formula & theory & ΔE vs. initial structure [eV] \\
\hline
Si: the Si(001) surface with 3 N and 2 H added, structure c9813e & PBEsol & -0.45 \\
HfO2: polar orthorhombic HfO2 with 1 O and 2 Ti added, and 2 Hf removed, in charge state −2, structure 220112 & PBEsol & -0.16 \\
SiO2: α-quartz with 3 C added, structure af207e & PBEsol & -5.91 \\
GaN: the GaN(10−10) surface with 2 Cl and 1 H added, structure 736fba & PBEsol & 0.27 \\
Ru: the Ru(0001) surface with 3 C and 1 O added, structure 0656a5 & PBEsol & -0.29 \\
BN: monolayer hexagonal BN with 2 C and 1 Si added, and 1 B and 1 N removed, structure 67250f & PBEsol & -0.25 \\
Ge: the Ge(001) surface with 3 O and 1 P added, structure b4476f & PBEsol & -4.76 \\